Computed values

We ran r2SCAN+rVV10 on triclinic VCsSe2 [P-1] and found that its magnetic moment is 0.00 μB/atom.
We ran GGA-PBE on hexagonal CsBrF6 [P63mc] and found that its magnetic moment is 0.00 μB/atom.
When brannerite-type MnV2O6 [C2/m] is calculated with r2SCAN+rVV10, the magnetic moment is 0.00 μB/atom.
When tetragonal Sn4AuFr3 [P-4m2] is calculated with r²SCAN, the magnetic moment is 0.00 μB/atom.
When tetragonal ordered K0.5Na0.5InTe2 [I-4] is calculated with HSE, the magnetic moment is 0.00 μB/atom.
We ran GGA-PBE on tetragonal InNaPo2 [I-42d] and found that its magnetic moment is 0.00 μB/atom.
When monoclinic HfLa2O5 [C2/c] is calculated with r²SCAN, the magnetic moment is 0.00 μB/atom.
When MoTcFeB2 [Cmmm] is calculated with r²SCAN, the magnetic moment is 0.00 μB/atom.